Simulation summary

crystal	space group	system	functional	remark	result
WTaIrPt	Pmm2	under 4 GPa	GGA-PBE	-	volume per atom 15.6 Å³ per atom
TaNb<sub>2</sub>N<sub>3</sub>	Pmn2<sub>1</sub>	-	GGA-PBE	-	volume per atom 10.9 Å³ per atom
TiNbAl<sub>6</sub>	Cmmm	-0.5% uniaxial strain parallel to [100]	GGA-PBE	-	lattice parameter a 5.413 Å; lattice parameter b 8.652 Å; lattice parameter c 5.442 Å; mass density 3.944 g/cm³; nearest-neighbor distance averaged over all atoms 2.706 Å; minimum first-shell coordination distance d<sub>min</sub> of Nb 2.706 Å
SrGa<sub>2</sub>Se<sub>4</sub>	Cccm	-	vdW-DF-cx	-	CBM effective mass 0.33 m₀
SrAgAs	P6<sub>3</sub>/mmc	-	r²SCAN	-	VRH shear modulus G 35.00 GPa; Hill Young's modulus E<sub>H</sub> 86.82 GPa; c<sub>11</sub> 131.0 GPa; c<sub>12</sub> 47.83 GPa; c<sub>13</sub> 25.31 GPa; c<sub>33</sub> 72.42 GPa
FePtNi<sub>2</sub>	P2/m	+2.25% biaxial strain parallel to (010)	MACE-MPA-0 (machine-learned potential)	-	E<sub>strained</sub> − E<sub>unstrained</sub> 9.335 meV per atom; direction-averaged in-plane stress σ<sub>ip</sub> (positive for tension) 4.867 GPa
NaTaSO<sub>2</sub>	P4/mmm	+1% biaxial strain parallel to (110)	r²SCAN	-	E<sub>strained</sub> − E<sub>unstrained</sub> 2.286 meV per atom; direction-averaged in-plane stress σ<sub>ip</sub> (positive for tension) 2.546 GPa
BaSrHf2O6	P4/mmm	-2% biaxial strain in the (001) plane	revTPSS	-	computed band gap 3.62 eV
CuZr<sub>2</sub>	C2/m	-2.4% biaxial strain parallel to (010)	GGA-PBEsol	-	distance from copper to the furthest atom in its first coordination sphere 3.301 Å; strain perpendicular to the (010) plane 2.991 %
LaIrSi<sub>3</sub>	I4mm	-	GGA-PBEsol	-	electronic density of states near the Fermi level (within about 0.2 eV) 0.324 states/eV per atom
HfSiO<sub>4</sub>	C2	-	GGA-PBE	doubtful	hole effective mass m<sub>h</sub>* harmonically averaged over directions 2.183 m₀
Cs2InScBr6	Fm-3m	-	GGA-PBEsol	-	bulk modulus 18 GPa
Hf<sub>7</sub>ZrC<sub>8</sub>	C2/m	-	LDA	-	electronic density of states near the Fermi level (within about 0.4 eV) 0.141 states/eV per atom
AuCuSn2	P3m1	-	GGA-PBE	-	volume per atom 21.5 Å³ per atom
Ge<sub>2</sub>Sb<sub>2</sub>Te<sub>5</sub>	Cm	ε = +2.4% along [010], all other strain components zero	GGA-PBEsol	-	nearest-neighbor distance averaged over all atoms 2.842 Å; minimum first-shell coordination distance d<sub>min</sub> of Ge 2.738 Å; distance from germanium to the furthest atom in its first coordination sphere 3.231 Å
CdBe<sub>3</sub>Te<sub>4</sub>	Cm	-	PBE+D3(BJ)	-	hole effective mass m<sub>h</sub>* harmonically averaged over directions 0.364 m₀
Ta2NbC3	I4/mmm	-	GGA-PBEsol	-	computed band gap 0.00 eV
hexagonal TiAlO3	P63/mmc	-	GGA-PBEsol	-	ΔE relative to R32 160.5 meV per atom
AlNO<sub>4</sub>	P6<sub>3</sub>mc	-	r²SCAN	doubtful	hole effective mass m<sub>h</sub>* harmonically averaged over directions 1.758 m₀
Sn3Si5	Pm	-	LDA	-	computed band gap 0.00 eV
CrN	I4/mmm	-4.5% biaxial strain in the (001) plane	LDA	-	magnetic moment per atom 0.00 μ_B/atom
LaGaSc<sub>2</sub>O<sub>6</sub>	R3	-	GGA-PBE	-	VRH shear modulus G 63.80 GPa; Hill Young's modulus E<sub>H</sub> 167.3 GPa; c<sub>11</sub> 270.8 GPa; c<sub>12</sub> 133.7 GPa; c<sub>13</sub> 85.90 GPa
Fe2CoPd3Ni2	Amm2	-	PET-OMat-S (machine-learned potential)	-	E<sub>form</sub> -0.04 eV atom⁻¹
TaNbP<sub>2</sub>	Imm2	-0.5% biaxial strain parallel to (010)	PET-OMat-S (machine-learned potential)	without LO-TO splitting	highest phonon wavenumber at q = 0 (without LO–TO splitting) 386 cm-1